Task: estimate the r2SCAN meta-GGA result for a neutral Si vacancy (site 1 of 3) in Ca2TaPt3Si4 in P-4m2 (40-atom cell).
Answer: mean outward shift of the defect site's first shell of neighbours 0.025 Å and largest shift of a host atom 0.079 Å